Simulation summary

Q: What does GGA-PBEsol give for PdAg2GaF6(110) (space group P-1, triclinic) (thickness t = 12.9 Å) (remark: doubtful: the cells may differ in a second way, such as a distortion that only some of them made, so their differences needn't come from the stated change)?
A: The surface energy γ is 0.4 J/m².